At the DFT (r2SCAN) level, the Σ57 (558)[1-10] symmetric tilt grain boundary in bcc W shows a shortest W–W interatomic distance of 2.47 Å.